Simulation summary

[r²SCAN ΔSCF on r²SCAN+rVV10 geometries] hydroxylated monoclinic HfO2(-111) surface (2.3 terminal OH/nm², 2.3 bridging OH/nm²), Hf atom (bonded to 4 I, and to O of the surface) of intact adsorbed HfI4, adsorbed at a surface density of 0.76 × 10¹⁴ per cm² (remark: its lab check passed, but had no case like this; its calibration, in a metal, may not carry over; at best metastable, as a reacted form is lower; a bond of the surface opens; less sure for a transition metal in a compound): EB(Hf 4f7/2) (adsorbate-free surface E_vac = 0, calibrated to one experimental line) = 22.11 eV